C-type (bixbyite) In2O3(111) without adsorbates, surface In atom (bonded to 4 O, and to Cl of the adsorbate; 0.9 Å below the adsorbate-free surface's top heavy atom; one of 2 alike) beside the adsorbed product of the step MoO2Cl2 → MoO2Cl* + Cl*, adsorbate coverage of 0.56 per nm² by r²SCAN on r²SCAN+rVV10 geometries (remark: the product may have lower forms) -> Bader charge of In (ground state) 1.84 e, Bader charge of In (with the core hole, counting its charge) 2.25 e, range of the initial-state In 3d5/2 shifts over the like atoms (highest less lowest) 0.22 eV